Calculated properties

[r2SCAN] TiSn2S6, sheet: conduction band minimum below the vacuum level = 6.24 eV
[LDA] SnZrBr6 (C2/m, #12), isolated sheet, 1L: conduction band minimum below the vacuum level = 4.65 eV
[PBEsol+D3(BJ)] CdZn2S2Te(11-20) surface (P3m1, #156), slab thickness = 10.2 Å: conduction band minimum below the vacuum level = 4.10 eV
[PBEsol] Ba2V2O7 (C2/m), (110) surface, 6.2 Å film: conduction band minimum below the vacuum level = 2.27 eV